Zr₃S₂Se₄ (space group P3̄m1, no. 164), +2% equibiaxial strain in (0001) by GFN1-xTB (tight binding) (remark: doubtful: it relaxed to a cell whose proportions differ from the given one's by over 8%) -> volume per atom 24.0 A^3/atom
InGaAl2O6 (space group R-3), -0.5% uniaxial strain along [0001] by DFT-PBEsol -> calculated band gap 3.15 eV
La₂CoSn (space group R3m, no. 160) by BEEF-vdW -> Fermi velocity averaged over the Fermi surface 2.137 10⁵ m/s
Ti₃AuN (space group Pm3̄m, no. 221) by DFT-r2SCAN (remark: without LO-TO splitting) -> highest phonon wavenumber at q = 0 (without LO–TO splitting) 641 cm-1